First-principles data

compound & space group & system & functional & result \\
\hline
CrIn$_{2}$O$_{8}$Sb & Cmmm, no. 65 & - & M06-SX & largest atomic spin magnetic moment 1.483 μB \\
BiBrCa$_{2}$ & R-3m, no. 166 & -1% uniaxial strain along [0001] & PET-OMat-S (machine-learned potential) & frequency of the lowest Γ-point optical mode (negative values denote imaginary frequencies) 27.45 cm⁻¹ \\